When Sc2Ni3ZnSb3 (P3m1) is calculated with r²SCAN+rVV10, the V/N is 18.1 A^3/atom. We ran r²SCAN+rVV10 on Ru4ZnGa2Sn (001) (P4/mmm) and found that its specific surface energy is 2.32 J m⁻². We ran PBEsol on Cs2NiPt3Ge4 (C222) and found that its magnetization M is 0.00 μB per atom. We ran r²SCAN on Ta2NbC3 (P6_3/mmc) and found that its V/N is 11.1 A^3/atom. We ran r²SCAN on ThTiO4 (I4_1/a) and found that its V/N is 13.1 A^3/atom. We ran r²SCAN on Cs2Hg (P-3m1) and found that its V/N is 75.0 A^3/atom. When ErCo3Si2 (Imma) is calculated with r²SCAN, the V/N is 13.1 A^3/atom. We ran r²SCAN+rVV10 on Mn2Sc2SiO12 (P-1) and found that its theoretical bandgap is 0.38 eV.